Calculated properties

According to SevenNet-0 (machine-learned potential), rhombohedral Zr2Pt2GeSn (R3m, No. 160) has a bulk modulus B of 123 GPa.
According to PET-MAD-S 1.6 (machine-learned potential), cubic PbHg3Te4 (P-43m, No. 215) has a bulk modulus B of 36 GPa.
According to GGA-PBEsol, cubic HfCu2Zn (Fm-3m, No. 225) has a bulk modulus B of 146 GPa.
According to PET-OMat-S (machine-learned potential), tetragonal Ti2HfZn (I4/mmm, No. 139) has a bulk modulus B of 101 GPa.